{"compound": "Al5In3Ga2As10", "space_group": "Pm, no. 6", "method": "r²SCAN", "calculated bandgap energy [eV]": 1.0}
{"compound": "GaAlN2", "space_group": "P3m1, no. 156", "system": "(11-20) face, 7.9 Å thick", "method": "HSE06@PBE", "calculated bandgap energy [eV]": 3.4}
{"compound": "BiSb3Se2Te4", "space_group": "Cm, no. 8", "system": "isolated sheet, 2L", "method": "HSE06", "calculated bandgap energy [eV]": 0.7}
{"compound": "anhydrite (CaSO4)", "space_group": "Cmcm", "method": "PBEsol", "calculated bandgap energy [eV]": 6.1}
{"compound": "CaF2", "space_group": "Pnma", "system": "(001) surface, 13.9 Å film", "method": "revTPSS", "calculated bandgap energy [eV]": 6.8, "experimental value": "bulk CaF2 (Fm-3m): band gap = 11.6 eV"}
{"compound": "Ga6Te2SeS3", "system": "isolated sheet", "method": "HSE06", "calculated bandgap energy [eV]": 2.5}
{"compound": "HfSnS2Se2", "space_group": "Pm, no. 6", "system": "isolated sheet, 1L nanosheet", "method": "r2SCAN+rVV10", "calculated bandgap energy [eV]": 0.0}
{"compound": "α-vanadium pentoxide", "method": "HSE06", "calculated bandgap energy [eV]": 3.3, "experimental value": "optical gap = 2.2 eV (orthorhombic, single crystal, optical absorption edge)"}